Calculated properties

[Au(C3H3N2)2]⁻ dissolved in water, linear, singlet, ligand bound by 2 ring N; ligand, in any protonation state: imidazole by B3LYP-D4/C-PCM with 12 explicit outer waters => average distance between Au and the coordinating ring N of the ligand 2.025 Å, number of H-bonds donated by the solute to the outer waters 0.00, number of solute–outer water hydrogen bonds with the solute as acceptor 3